a-InGaZnO$_{4}$ (cooling rate 270 K/ps), O atom (bonded to 2 Ga and 1 Zn; 2.63 Å from the defect) at an O vacancy holding one H (charge +1; as H on metal; the missing O was bonded to 1 In and 3 Zn; nearest metals Zn at 1.9 Å, Zn at 2.3 Å, In at 2.6 Å, Zn at 2.9 Å and Ga at 3.2 Å) / LAK on r2SCAN geometries (remark: such values missed their lab check; a learned potential made the glass; includes a lasting rearrangement of the glass) / oxygen-17 quadrupolar coupling C_Q 5.63 MHz